Simulation summary

Formula & Space group & Method & Result \\
\hline
AgHg2InSe4 & I-42m & r2SCAN+rVV10 & density 6.89 g/cm^3; E$_{compound}$ − E$_{competing}$ phases 13 meV per atom; cohesive energy 2.63 eV atom⁻¹ \\
Y$_4$CuTe$_3$ & Cmmm, orthorhombic & HSE & density 5.97 g/cm^3; E$_{compound}$ − E$_{competing}$ phases 46 meV per atom \\
ErPdCu4 & F-43m & r²SCAN & density 10.36 g/cm^3; E$_{compound}$ − E$_{competing}$ phases -23 meV per atom; density of states at the Fermi level 0.62 per eV per atom \\
OsB & P$\bar{6}$m2, hexagonal & r²SCAN & density 16.18 g/cm^3; E$_{compound}$ − E$_{competing}$ phases -16 meV per atom; cohesive energy 7.42 eV atom⁻¹; density of states at the Fermi level 0.24 per eV per atom \\